| crystal | case | method | remark | result |
|---|---|---|---|---|
| gaseous chd | name: 1,3-cyclohexadiene | ωB97M-V without VV10//ωB97X-D3(BJ) | - | dipole moment 0.49 D; mean static electronic polarizability 10.6 Å³ |
| gas-phase dissociation Si(NMe2)2(NEtMe) → Si(NMe2)(NEtMe) + NMe2 | - | PBE0-D3(BJ)//ωB97X-D3(BJ) | not checked against measurements | bond dissociation energy at 0 K 2.02 eV |
| amorphous In-Ga-Zn-O (In:Ga:Zn = 1:2:1) | O atom (bonded to 1 In and 2 Ga; 2.69 Å from the defect) at an O vacancy (charge 0; the missing O was bonded to 1 In, 2 Ga and 1 Zn; nearest metals Ga at 1.6 Å, In at 1.6 Å, Zn at 1.9 Å, Ga at 3.2 Å and Ga at 3.2 Å) | HSE06 on r2SCAN geometries | such values missed their lab check; a learned potential made the glass; includes a lasting rearrangement of the glass | quadrupole coupling C_Q of ¹⁷O 5.59 MHz |
| Ga1 N1 | gallium interstitial (Ga_i), charge-state-specific ground-state geometry | HSE06 | not checked against measurements | change in formation energy at a hydrostatic volume change of -1.5% (charge +3, Fermi level at the valence band top) 279 meV; change in formation energy at a hydrostatic volume change of +1.5% (charge +3, Fermi level at the valence band top) -275 meV; change in formation energy at -2% biaxial strain in the (001) plane (charge +3, Fermi level at the valence band top) 800 meV; change in formation energy at +2% biaxial strain in the (001) plane (charge +3, Fermi level at the valence band top) -342 meV; change in formation energy at -1% strain under uniaxial stress along [100] in the most favourable orientation (charge +3, Fermi level at the valence band top) 240 meV; change in formation energy at +1% strain under uniaxial stress along [100] in the most favourable orientation (charge +3, Fermi level at the valence band top) -25 meV |
| CHNH2 surface species on a RuAl(100) slab with aluminum termination | - | RPBE//rev-vdW-DF2 | the same calculation in rev-vdW-DF2 missed its lab check | formation energy (against CH4(g), NH3(g) and H2(g)) 2.22 eV |
| amorphous In-Ga oxide (In:Ga = 3:1) | O atom (of a hydroxyl; neighbours Ga at 1.86 Å (which has 4 O), In at 2.19 Å (6 O); H at 0.992 Å; 0.99 Å from the defect) at an O vacancy holding two H (charge +2; as one H on metal and a hydroxyl; the missing O was bonded to 1 In and 2 Ga; nearest metals Ga at 1.7 Å, Ga at 2.2 Å, In at 2.4 Å, In at 3.2 Å and Ga at 3.4 Å) | HSE06 on r2SCAN geometries | such values missed their lab check; a learned potential made the glass; includes a lasting rearrangement of the glass; the sign means little, as η is near 1 | quadrupole coupling C_Q of ¹⁷O 5.52 MHz; field-gradient asymmetry η 0.77 |
| alpha-quartz SiO2 | pair made of a boron dopant on a silicon site and a boron dopant on a silicon site (B_Si–B_Si), charge-state-specific ground-state geometry | HSE06 | the supercell may bias an open shell's anisotropy; not checked against measurements | slope of the formation energy with tensile biaxial strain in the (001) plane (charge -1, Fermi level at the valence band top) 93 meV/%; slope of the formation energy with tensile strain under uniaxial stress along [100] (charge -1, Fermi level at the valence band top, minimum over orientations) 31 meV/%; slope of the formation energy with tensile strain under uniaxial stress along [100] (charge -1, Fermi level at the valence band top, maximum over orientations) 58 meV/% |
| gaseous PH2Br | name: bromophosphine | binary-encounter-Bethe (BEB) theory on Hartree-Fock orbitals with an ωB97M-V threshold | not checked against measurements | peak total electron-impact ionization cross section 8.36 Å²; electron energy at the peak of the ionization cross section 61 eV |
| the reaction SiH2F2* → SiHF2* + H* on Si-terminated IrSi(011) (axes b < a < c) | - | harmonic transition-state theory on rev-vdW-DF2 | this method missed its lab check on barriers; the path may rise further; only an estimate, as no saddle converged; further bonds break past the saddle | log10 of the forward rate constant in s⁻¹ (200 °C) 11.1; log10 of the forward rate constant in s⁻¹ (300 °C) 11.2; log10 of the forward rate constant in s⁻¹ (400 °C) 11.3; log10 of the backward rate constant in s⁻¹ (300 °C, per site at unit coverages) -1.6; log10 of the reaction probability per collision from the gas (300 °C) -1.8 |
| clean Ru(0001) surface | reaction MoCl5 → MoCl4* + Cl* at a full inhibitor layer of trimethoxy(propyl)silane (bound by Si(nPr)(OMe)3 → SiC6H15O3* + ½ H2; 1.9 per nm²), lateral cell area 1.57 nm², under 10 Pa of gas | transition-state theory on optB88-vdW//r2SCAN+rVV10 | not checked against measurements; an unconfirmed saddle; its electronic state is in doubt; the inhibitors move aside, over an unknown barrier; with estimated vibrations | Arrhenius activation energy of the reaction from the adsorbed state (400 °C) 0.08 eV; log10 of the rate constant of the reaction from the adsorbed state in s⁻¹ (400 °C) 12.6; log10 of the forward rate per site in s⁻¹, ignoring the reverse reaction (400 °C) 4.1 |
| the reaction Ti(CH3)Cl3(g) + 2 [AlI3]2(g) + 13/2 H2(g) → TiAl(s) + 3 AlCl(g) + CH4(g) + 12 HI(g) | - | RPBE//rev-vdW-DF2 | this method missed its lab check, putting depositions too far uphill | electronic reaction energy 15.01 eV; reaction free energy with each gas at 1 bar (200 °C) 9.94 eV; reaction free energy with each gas at 1 bar (300 °C) 8.98 eV; reaction free energy with each gas at 1 bar (400 °C) 8.04 eV |
| EI fragmentation AlBr3(C2H4) + e⁻ → [C2H4]⁺ + AlBr3 + 2e⁻ (gas phase) | - | r2SCAN-D4//ωB97X-D3(BJ) | not checked against measurements | thermochemical threshold energy at 0 K 10.70 eV |